DFT results

Task: estimate the HSEsol result for the (110) surface of vanadium copper oxide (VCu3O6) (space group Cmc21) (13.2 Å thick film).
Answer: calculated energy gap 1.96 eV

Task: estimate the vdW-DF2 result for neutral Bi on the Li site in lithium ruthenium bismuth oxide (LiRuBi2O6) (space group P21/c) (40-site supercell) (remark: not the ground state; doubtful: the moment doesn't fit the electron count, so bands are partly filled on this k-mesh).
Answer: total magnetic moment per cell 9.774 μB and maximum local spin moment 1.598 μB

Q: What does PBEsol+DMFT give for a nanosheet of hafnium vanadium tin selenide (Hf2VSnSe8) (space group P2/m) (1-layer) (remark: not the ground state)?
A: The maximum long-time d-shell magnetic moment in the paramagnetic phase is 1.224 μB, the max. d-shell μ_inst is 2.003 μB and the effective mass enhancement is 1.976.

Q: What does LDA give for the Sr-Mg compound Sr4Mg3 (space group Cmmm)?
A: The electronic DOS in a window of about ±0.4 eV centered on the Fermi energy is 1.088 states/eV per atom.

Task: estimate the SevenNet-l3i5 (machine-learned potential) result for BaAlP2O8 (space group P-3m1).
Answer: formation energy per atom -2.55 eV per atom

Task: estimate the rev-vdW-DF2 result for Sb2TeSe4 (space group C2/m).
Answer: CBM effective mass 0.18 mₑ

Task: estimate the r2SCAN+rVV10 result for In2TeSe (space group P-3m1).
Answer: calculated smallest direct gap 0.641 eV

Task: estimate the HSE result for Cs2AuCuTeSe (space group P1).
Answer: volume per atom 42.4 Å3/atom

Task: estimate the r2SCAN+SOC result for the (010) surface of Pd-Au compound Pd3Au4 (space group Immm) (5.9 Å thick film).
Answer: E_vac − EF 5.14 eV

Q: What does PET-OMat-S (machine-learned potential) give for a neutral Se vacancy (site 1 of 5) in a sheet of TiSn4S5Se5 (30-atom cell, from the pure elements)?
A: The E_f is 1.17 eV.

Task: estimate the r²SCAN result for Ga substituting for Si in La3Pd2Si2N3 (space group I4/mmm) (1 in 10).
Answer: substitutional energy 0.79 eV

Q: What does SOGGA give for hafnium zirconium titanium nitride (Hf2ZrTiN4) (space group P3m1)?
A: The electronic DOS in a window of about ±0.2 eV centered on the Fermi energy is 0.288 states/eV per atom.

Q: What does r2SCAN+rVV10 give for BaCuCrTeS2 (space group P21/m)?
A: The maximum local spin moment is 3.092 μB.

Task: estimate the LDA result for a zircon-type bismuth vanadium tetraoxide(100) slab (3.7 Å thick film) (remark: doubtful: it includes the strain energy of another functional's geometry).
Answer: surface formation energy 0.64 J m⁻²

Task: estimate the r2SCAN+rVV10 result for the (010) surface of V-Mo-Mn compound V6Mo2Mn (space group C2/m) (6.4 Å thick film).
Answer: surface formation energy 3.20 J m⁻²

Q: What does r2SCAN+rVV10 give for Ca on the La site (8-fold site) in La2SiO5 (lanthanum monosilicate) (space group P21/c) (1-in-8 replacement)?
A: The total magnetic moment per cell is 1 μB and the maximum local spin moment is 0.642 μB.

Task: estimate the optB88-vdW result for CaIr2Ge2 (space group I4/mmm).
Answer: electronic DOS in a window of about ±0.4 eV centered on the Fermi energy 0.297 states/eV per atom

Q: What does r²SCAN give for a neutral missing vanadium atom (site 2 of 2) in vanadium ruthenium silicide (V5RuSi2) (space group P-4m2) (relative to the pure elements, supercell of 32 atoms)?
A: The E_f is 3.12 eV.

Task: estimate the r2SCAN+SOC result for Mg on the Al site (next to 4 N) in Al3N2As (space group P63mc) (1-in-24 replacement) (remark: doubtful: it includes the strain energy of another functional's geometry).
Answer: substitutional energy -1.00 eV

Q: What does HSE give for Fe on the Mn site in Mn2B (dimanganese boride) (space group I4/mcm) (1-in-16 replacement) (remark: doubtful: it includes the strain energy of another functional's geometry)?
A: The substitutional energy is -10.72 eV.

Task: estimate the r²SCAN result for the (110) surface of Cu-Zn compound CuZn8 (space group I4/mmm) (11.4 Å thick film).
Answer: average nearest-neighbor distance 2.644 angstrom, slab thickness between the outermost nuclei 9.409 angstrom and shortest interatomic distance 2.624 angstrom

Q: What does r2SCAN+rVV10 give for the (11-20) surface of Ni-Au-Sn compound Ni2AuSn2 (space group P3m1) (6.4 Å thick film)?
A: The E_vac − EF is 4.67 eV.

Task: estimate the HSE result for the (100) surface of Na3CoO2 (space group P42/mnm) (9.3 Å film).
Answer: calculated energy gap 1.86 eV

Q: What does HSE give for a nanosheet of WSTe?
A: The VBM depth below vacuum is 5.29 eV.

Q: What does r2SCAN+SOC give for Hf3TaRu2 (space group P4/mmm)?
A: The electronic DOS in a window of about ±0.4 eV centered on the Fermi energy is 0.597 states/eV per atom.

Task: estimate the GGA-PBEsol result for the Y-Ag-In compound YAgIn (space group P-62m).
Answer: volume per atom 22.4 Å3/atom

Task: estimate the GGA-PBEsol result for a (010) thin film of zirconium tantalum carbide (ZrTaC2) (film thickness ~9 Å).
Answer: calculated energy gap 0.00 eV

Measurements on undoped Mg3V2O8 (Cmce) find an optical gap of 3.85 eV (fundamental absorption boundary, optical absorption).
Task: estimate the GGA-PBEsol result for Cu on the vanadium site in Mg3V2O8 (magnesium orthovanadate) (space group Cmce) (1-in-4 replacement) (remark: doubtful).
Answer: calculated largest spacing between adjacent energy levels near the Fermi level 2.077 eV

Task: estimate the r2SCAN+D3(BJ) result for P on the O site (next to 3 Hf and 3 Zr) in hafnium zirconium oxide (Hf3Zr9O4) (space group R32) (1-in-8 replacement).
Answer: electronic DOS in a window of about ±0.4 eV centered on the Fermi energy 0.544 states/eV per atom

Task: estimate the GGA-PBEsol result for Tl substituting for In in Ti2MnIn (space group P4/mmm) (1 in 8).
Answer: electronic DOS in a window of about ±0.4 eV centered on the Fermi energy 0.616 states/eV per atom

Q: What does HISS give for the (10-10) surface of Sr2YS3 (space group P-3m1) (10.5 Å film)?
A: The E_vac − EF is 3.32 eV.

Q: What does vdW-DF3-opt2 give for the (001) surface of Nb-W-Mo compound Nb2W8Mo (space group C2/m) (20.5 Å thick film)?
A: The electronic DOS in a window of about ±0.2 eV centered on the Fermi energy is 0.625 states/eV per atom.